Calculated properties

Bi7AsSe4 (P3m1), +1.5% shear strain between [1-100] and [0001] by PBE+D3(BJ) => nearest-neighbor distance averaged over all atoms 2.969 Å, shortest center-to-vertex distance in the Se coordination polyhedron 2.915 Å, largest Se–ligand distance in the first coordination shell 3.274 Å
CsCl-type InSe (Pm-3m) by DFT-PBEsol => mass density 7.134 g/cm3, nearest-neighbor distance averaged over all atoms 3.083 Å, cell parameter a 3.560 Å, d_min(In–any atom) 3.083 Å [measured: InSe (phase not stated): density 5.55 g/cm³]
In3GaN4 (Cm) by DFT-PBE => mass density 6.536 g/cm3, nearest-neighbor distance averaged over all atoms 2.074 Å, cell parameter a 12.82 Å, length of lattice vector b 3.485 Å, unit-cell parameter c 6.052 Å, β (conventional cell) 117.9 deg
BaCaTi2O6 (P4/mmm) by GW (G₀W₀@PBE) => calculated smallest valence-to-conduction band gap at the same k-point 3.647 eV
CdMn3S4 (P-3m1), 1.5 GPa by DFT (LDA) => density of electronic states g(E) within roughly 0.2 eV on either side of the Fermi level 0.166 states/eV per atom, spin polarization ratio near the Fermi energy 19.65 %, max. atomic spin moment m_s 3.891 μ_B
Mn4Se3Te, nanosheet by DFT (LDA) => density of electronic states g(E) within roughly 0.2 eV on either side of the Fermi level 0.604 states/eV per atom, spin polarization ratio near the Fermi energy 27.27 %, max. atomic spin moment m_s 1.408 μ_B
Li6ZnO4 (P42/nmc), under biaxial strain of +1% in the (001) plane by rigid-ion Morse (force field) => lowest q = 0 optical phonon frequency ν_opt (minus sign if imaginary) 150.2 cm⁻¹
CuInF4 (R-3m) by revTPSS (remark: doubtful) => density of electronic states g(E) within roughly 0.2 eV on either side of the Fermi level 0.348 states/eV per atom, spin polarization ratio near the Fermi energy -80.57 %
Mg2ZrTiO6 (Amm2) by RPBE => enthalpy of formation -2.70 eV/atom
ZrOs (Pm-3m) by DFT-r2SCAN (remark: doubtful) => Fermi velocity averaged over the Fermi surface 7.335 10⁵ m/s
MnCo3 (Pm-3m) by DFT-PBEsol => cell volume per atom 10.2 Å3/atom
AlGa5N6 (P-6m2) by PET-OMat-S+D3(BJ) (machine-learned potential) => enthalpy of formation -0.29 eV/atom
rhombohedral CsGeI3 by DFT-r2SCAN => CBM effective mass 0.29 m0
PbCl2, sheet, +4.5% biaxial strain in its plane by DFT-PBEsol => calculated smallest valence-to-conduction band gap at the same k-point 3.644 eV
Au2Mn2AsSb (P4mm) by PET-OMat-S (machine-learned potential) => cell volume per atom 18.9 Å3/atom
Ag2CO3 (P21/m), under biaxial strain of +4.5% in the (100) plane by DFT-PBE => calculated smallest valence-to-conduction band gap at the same k-point 1.108 eV